At the SevenNet-l3i5 (machine-learned potential) level, monoclinic Lu6O3N2 [C2/m] (remark: without LO-TO splitting) shows a highest Γ-point phonon frequency of 464 cm-1. At the hybrid DFT (HSE06) level, monoclinic Ge3SiC2 [Cm] shows a computed E_gap of 0.00 eV. According to hybrid DFT (HSE06), monoclinic Pb3SnSe4 [C2/m] (at 3 GPa) has an a of 14.14 Å, a cell parameter along the b axis of 4.258 Å, a length of lattice vector c of 7.383 Å, a mass density of 8.014 g/cc, a mean nearest-neighbor separation of 2.990 Å and a min. Pb–1NN distance of 3.021 Å. According to r2SCAN+D3(BJ), Sr2SeI2 [R-3m] has an elastic stiffness coefficient c13 of 9.19 GPa, an elastic stiffness coefficient c33 of 23.06 GPa, an elastic stiffness coefficient c44 of 7.05 GPa and a Hill-averaged Poisson ratio of 0.258.